With rSCAN, we obtain for YTiC [P4/nmm] (on the lattice of YTiO) a density of states within about 0.2 eV of the Fermi level of 0.743 states/eV per atom.

Calculations on Gd2MnCo2 [Immm, no. 71] with DFT (r2SCAN) yield a density of states within about 0.2 eV of the Fermi level of 0.676 states/eV per atom, a spin polarisation near the Fermi level of 36.25 % and a largest spin moment on one atom of 7.516 μB.